Calculated properties

[r²SCAN] Ba2LuBiO6 (Fm-3m): density ρ = 8.07 g cm⁻³, energy above the convex hull of competing phases = -112 meV per atom, E_coh = 5.45 eV per atom